1. Li2PdPt (No. 187), spin-orbit: if heavy: the Boltzmann equation for a metal (r2SCAN, scaled by Ziman's formula, with PBEsol's spin-orbit correction) phonon-limited resistivity at 77 K by Ziman's formula 0.72 μΩ cm
2. ScHfTiN3 (No. 44), spin-orbit: if heavy: the Boltzmann equation for a metal (r2SCAN, scaled by Ziman's formula, with PBEsol's spin-orbit correction) phonon-limited resistivity at 77 K by Ziman's formula 1.66 μΩ cm
3. TiW7 (No. 123): the Boltzmann equation for a metal (r2SCAN, scaled by Ziman's formula, with PBEsol's spin-orbit correction) phonon-limited resistivity at 77 K by Ziman's formula 0.71 μΩ cm
4. ScHfTiB6 (No. 187), spin-orbit: if heavy: the Boltzmann equation for a metal (r2SCAN, scaled by Ziman's formula, with PBEsol's spin-orbit correction) phonon-limited resistivity at 77 K by Ziman's formula 0.30 μΩ cm
5. BiIn3Te2 (No. 164), spin-orbit: if heavy: the Boltzmann equation for a metal (r2SCAN, scaled by Ziman's formula, with PBEsol's spin-orbit correction) phonon-limited resistivity at 77 K by Ziman's formula 7.12 μΩ cm
6. ScHfZrN3 (No. 156), spin-orbit: if heavy: the Boltzmann equation for a metal (r2SCAN, scaled by Ziman's formula, with PBEsol's spin-orbit correction) phonon-limited resistivity at 77 K by Ziman's formula 1.57 μΩ cm
7. Sc4Te4Se (No. 12): the Boltzmann equation for a metal (r2SCAN, scaled by Ziman's formula, with PBEsol's spin-orbit correction) phonon-limited resistivity at 77 K by Ziman's formula 11.53 μΩ cm